Simulation summary

According to r²SCAN+rVV10, SF4 adsorbate on Si(111) with a complete Si–H termination layer (undissociated, 0.87 molecules/nm²) has a shortest nonbonded distance from adsorbate S to surface H of 2.78 Å and a largest change in S-F bond length on adsorption of 0.010 Å.